First-principles data

PBEsol + defect scattering theory predicts that Os2Al3 [I4/mmm] (remark: not checked against measurements) has a dilute-limit residual resistivity increase per at.% of excess Os, off-stoichiometry accommodated by Os antisites on the Al 2a sublattice of 61.2 micro-ohm cm.
PBEsol + defect scattering theory predicts that OsSi [Pm3̄m, No. 221] (remark: not checked against measurements; may not be converged with the cell's size; spin-orbit coupling would change it) has a ρ_0 per at.% excess Os (dilute limit, Si vacancies) of 15.0 micro-ohm cm and a ρ_0 per at.% excess Si (dilute limit, Os vacancies) of 8.42 micro-ohm cm.